DFT results

At the r2SCAN with semicore states level, a Ga atom (bonded to 4 O at 1.81 to 1.88 Å) (the 3rd highest in coupling of 4 such) in reduced-density amorphous InGaZnO4 (ρ = 5.24 g cm⁻³) (pristine, quenched model 3) (remark: such values missed their lab check; a learned potential made the glass) shows a ⁷¹Ga C_Q of -13.1 MHz.